Simulation summary

(010)-oriented HfSe₃Tl₂ surface [P2₁/m], 7.9 Å film by DFT-PBEsol => IP 5.38 eV
Bi₃OSe₃ [P6₃/m], neutral Bi-on-Se antisite (Bi_Se), 28-atom cell, from the pure elements by r²SCAN+SOC (remark: doubtful: it includes the strain energy of another functional's geometry) => ΔEf 1.13 eV
Ga₅InS₂Te₄ [Cm] by PET-OMAD-S+D3(BJ) (machine-learned potential) => B0 27 GPa
La₂MgY [C2/m] by DFT-PBEsol => mean density of states in a window of roughly ±0.4 eV centred on EF 1.202 states/eV per atom
HgNa₂Se₄Sn [I4̄], Ga on the Hg site (Ga_Hg), 1 in 4 by DFT-HSE06 (remark: doubtful: it relaxed to a cell whose proportions differ from the given one's by over 8%) => substitutional energy 0.01 eV
Hf3N2O3 [Cm], Se substituting for N (site 1 of 4), 1 in 8 by vdW-DF2 => net spin magnetization integrated over the cell 1 μ_B, maximum atom-resolved spin moment 0.215 μ_B
bridgmanite (magnesium metasilicate) [Pnma], S on the O site (S_O) (4-fold site), 1 in 24 by DFT-HSE06 => unit cell dimension a 4.932 angstrom, cell parameter along the b axis 7.130 angstrom, cell parameter along the c axis 4.804 angstrom, doped-site bond distance d_avg, averaged over the 4 nearest neighbours 2.189 angstrom, volume change per atom 4.481 %
ordered Sc₀.₅Al₀.₂₅In₀.₂₅N [Pm] by DFT-HSE06 => calculated band-gap energy 3.53 eV
PtAgCu2 [R-3m], (11-20) surface, 6.8 Å film by DFT-r2SCAN => surface formation energy 1.59 J/m2
Ba₂F₆Mg [P3̄m1] by vdW-DF2 => calculated band-gap energy 7.68 eV
(101̄0)-oriented Ga₃Ni₂RhZr₃ surface [P6̄2m], 17.9 Å film by MACE-MPA-0 (machine-learned potential) => surface formation energy 1.93 J/m2
(112̄0)-oriented ordered In₀.₅Ga₀.₅As surface [R3̄m], 7.7 Å film by DFT-r2SCAN => surface formation energy 0.44 J/m2
S₆SnTiZr [R3] by r²SCAN+D3(BJ) => formation energy per atom -1.27 eV per atom
(100)-oriented Al₂CaGa₂ surface [P4/nmm], 4.3 Å film by r²SCAN+rVV10 (remark: doubtful: it includes the strain energy of another functional's geometry) => surface formation energy 1.00 J/m2
As₈Au₃Ni [R3̄], neutral Au-site vacancy (V_Au), 24-atom cell by DFT-r2SCAN => mean radial displacement of the defect's first coordination shell (positive outward) -0.281 angstrom, greatest distance moved by any host atom 1.032 angstrom
(112̄0)-oriented ordered ScSe₀.₅S₀.₅ surface [R3m], 10.9 Å film by DFT-HSE06 (remark: doubtful: it includes the strain energy of another functional's geometry) => surface formation energy 1.15 J/m2
AgPd₂Sr₅ [Fmmm] by optB88-vdW => mean density of states in a window of roughly ±0.4 eV centred on EF 0.609 states/eV per atom
(110)-oriented Au₂Mg₃Pt surface [P4/mmm], 9.0 Å film by r²SCAN+SOC (remark: doubtful) => mean density of states in a window of roughly ±0.2 eV centred on EF 0.383 states/eV per atom
ordered Mg₀.₅Cd₀.₂₅Hg₀.₂₅Te [I4̄], I on the Te site (I_Te), 1 in 16 by PBEsol+D3 (remark: doubtful: it includes the strain energy of another functional's geometry) => substitutional energy 0.26 eV
(100)-oriented CoNaNi₂O₆ surface [C2/m], 9.3 Å film by LDA+U => IP 6.88 eV
Al₂FeMn, (110) thin film, about 8 Å thick, with Ru for the outermost Fe by DFT-r2SCAN (remark: doubtful) => magnetization M 1.13 μB/atom
Au₂PtY [I4̄m2], neutral Pt-on-Au antisite (Pt_Au) (site 1 of 2), 36-atom cell by r²SCAN+SOC => mean density of states in a window of roughly ±0.4 eV centred on EF 0.315 states/eV per atom
LaY3Sb3Bi [Immm] by MACE-MPA-0 (machine-learned potential) => formation energy per atom -1.12 eV per atom
ordered Mg₀.₂₅Cd₀.₁₂₅Zn₀.₆₂₅O [P3m1], neutral Zn-site vacancy (V_Zn) (site 2 of 5), 64-atom cell by DFT-r2SCAN => mean radial displacement of the defect's first coordination shell (positive outward) 0.182 angstrom, greatest distance moved by any host atom 0.193 angstrom
BaCoRhSn₂ [P4/nmm] by DFT-HSE06 => calculated band-gap energy 0.00 eV
BiMgRb [P4/nmm], neutral Rb-site vacancy (V_Rb), 24-atom cell, from the pure elements by r²SCAN+rVV10 (remark: doubtful: it includes the strain energy of another functional's geometry) => ΔEf 2.01 eV
Ba₂O₄PbSr [Cmmm] by DFT-HSE06 => formation energy per atom -2.15 eV per atom
Pd4NiIn5 [P4/mmm], (110) surface, 4.5 Å film by r²SCAN+rVV10 => WF 4.56 eV
RuV₂, (0001) thin film, about 13 Å thick ({111} on the underlying cubic axes), with Cr for the outermost V by DFT-HSE06 => mean density of states in a window of roughly ±0.2 eV centred on EF 0.437 states/eV per atom
(010)-oriented LaPd₂RhSn₃Y₂ surface [Amm2], 12.9 Å film by DFT-PBEsol => WF 3.37 eV
strontium borophosphate [P3₁], Ge on the P site (Ge_P), 1 in 9 by r²SCAN+D3(BJ)-ATM (remark: doubtful: the cell isn't fully relaxed) => net spin magnetization integrated over the cell 1 μ_B, maximum atom-resolved spin moment 0.209 μ_B
(010)-oriented In₅La₆Zn surface [Cmmm], 16.4 Å film by DFT-HSE06 (remark: doubtful: the cells may differ in a second way, such as a distortion that only some of them made, so their differences needn't come from the stated change) => WF 3.06 eV